Calculations on Zn-site Al neighboring interstitial O in InGaZnO$_{4}$ (indium gallium zinc oxide) [P2/m, no. 10] (Ga and Zn ordered in rows, charge -1, C1 symmetry, local vibrational mode: the 4th highest of 5 found about its light atoms) with r2SCAN meta-GGA (remark: its lab check passed, but had no case like this; further local modes may be missing) yield a harmonic vibrational frequency of 766 cm-1 and a harmonic vibrational frequency with ¹⁸O substituted for ¹⁶O at the defect O atom of 763 cm-1.